First-principles data

W(CO)₆ on pristine hexagonal wurtzite ZnO(10-10), molecularly adsorbed at 0.75 per nm² by r²SCAN+rVV10 -> minimum W-Zn distance between adsorbate W and surface Zn 2.87 Å, minimum O-Zn distance between adsorbate O and surface Zn 2.05 Å, minimum C-O distance between adsorbate C and surface O 1.37 Å, largest W-C bond length change, adsorbed minus free molecule 0.195 Å, largest C-O bond length change, adsorbed minus free molecule 0.100 Å